We ran r²SCAN on Na3Tl3CoO8 [R-3m] and found that its unsigned on-site spin magnetic moment (Co, w/ SOC) is 0.91 μ_B and its net spin moment with SOC is 1.00 μB per formula unit.